compound	space group	functional	computed lowest direct bandgap [eV]
orthorhombic palladium disulfide	Pbca	r²SCAN0	2.98